DFT (PBEsol) gives NbY (R-3m) a formation enthalpy of 0.49 eV atom⁻¹.
r2SCAN meta-GGA gives PbGe (P63mc) a formation enthalpy of 0.25 eV atom⁻¹.
vdW-DF predicts that stannous oxide (SnO) (Cmc21) has a formation enthalpy of -1.34 eV atom⁻¹. In the lab, SnO (P4/nmm) shows a formation enthalpy of -280.7 kJ/mol (298 K).
MACE-MPA-0 (machine-learned potential) predicts that TiNbO4 (P21) has a formation enthalpy of -2.86 eV atom⁻¹.
DFT-LDA gives Ga4Al2P3Sb3 (P-4m2) (P-4m2 order with 44% unlike pairs) a formation enthalpy of -0.23 eV atom⁻¹.
DFT (PBE) predicts that Sr2ZrPbO6 (Fm-3m) (remark: doubtful: it includes the strain energy of another functional's geometry) has a formation enthalpy of -2.49 eV atom⁻¹.
MACE-MPA-0 (machine-learned potential) gives MgNi4S6 (R-3) a formation enthalpy of -0.42 eV atom⁻¹.
PET-OMAD-S (machine-learned potential) gives Hf4Ta2CN5 (P-3m1) a formation enthalpy of -1.54 eV atom⁻¹.
DFT-LDA predicts that As2ClP (P3m1) (remark: doubtful: it includes the strain energy of another functional's geometry) has a formation enthalpy of -0.12 eV atom⁻¹.
SevenNet-l3i5+D3(BJ) (machine-learned potential) predicts that Ga3InO6 (R3) has a formation enthalpy of -1.82 eV atom⁻¹.
DFT (PBEsol) predicts that BLaPt3 (P6/mmm) has a formation enthalpy of -0.70 eV atom⁻¹.
RPBE gives Si8TaW3 (P2/m) (remark: doubtful: it includes the strain energy of another functional's geometry) a formation enthalpy of -0.32 eV atom⁻¹.
DFT (PBEsol) gives C2Ge2TaZr3 (Cmm2) (remark: doubtful: it includes the strain energy of another functional's geometry) a formation enthalpy of -0.04 eV atom⁻¹.
WC predicts that S4TiZr (P-4m2) (remark: doubtful: it includes the strain energy of another functional's geometry) has a formation enthalpy of -1.21 eV atom⁻¹.
LAK predicts that SiTi2 (Fd-3m) (remark: doubtful: it includes the strain energy of another functional's geometry) has a formation enthalpy of -0.01 eV atom⁻¹.
SevenNet-l3i5+D3(BJ) (machine-learned potential) predicts that Cd2HgMgTe4 (Cm) has a formation enthalpy of -0.40 eV atom⁻¹.